DFT results

[r2SCAN] InZn3Ca (Fmm2): density of states within about 0.4 eV of the Fermi level = 0.413 states/eV per atom
[PBEsol] Si4GeSn3 (P3m1), neutral Si vacancy (V_Si) (site 3 of 4), 32-site supercell, all Δμ = 0 relative to the elemental phases: defect formation energy = 1.6 eV
[optB86b-vdW] BiZrHf (I4mm), (110) surface, 13.2 Å thick (remark: doubtful: it includes the strain energy of another functional's geometry): surface energy = 1.4 J/m2
[PET-OMat-S (machine-learned potential)] ZnPt5 (P4/mmm), (110) surface, 9.7 Å thick: surface energy = 1.7 J/m2